Computed values

When CuP₁₀ [P1̄, #2] is calculated with r²SCAN+rVV10, the volume is 20.2 Å³ per atom.
When Sc₇CoCl₁₂ [R3̄, #148] is calculated with r²SCAN, the volume is 23.4 Å³ per atom.
When a disordered solid solution of ZrSi₀.₅Ge₀.₅O₄ [I4₁/a, #88] is calculated with r²SCAN, the volume is 10.2 Å³ per atom.
When a random alloy of V3Si0.75Ir0.25 [Pm-3n] is calculated with r²SCAN, the volume is 12.9 Å³ per atom.